Simulation summary

Compound  Space group  measured  Functional  Result
epsilon-Ag<sub>2</sub>V<sub>4</sub>O<sub>11</sub>  -  -  HSE06  theoretical least direct gap 2.11 eV
Bi<sub>2</sub>S<sub>3</sub>  R-3m  Bi2S3 (Pnma): smallest direct gap 1.7 eV (electrodeposited film)  HSE06  theoretical least direct gap 1.34 eV
Sr6Nb2O11  P1  -  HSE06  theoretical least direct gap 5.19 eV; theoretical band gap with spin-orbit coupling 5.12 eV; density 5.05 g/cm³; energy above competing phases 0 meV/atom
Al<sub>2</sub>Se<sub>3</sub>  R-3m  Al2Se3 (defect wurtzite, P63mc): band gap 3.1 eV (300 K); Al2Se3 (α): density 3.91 g/cm³  HSE06+D3  theoretical least direct gap 1.80 eV; density 4.76 g/cm³; energy above competing phases 52 meV/atom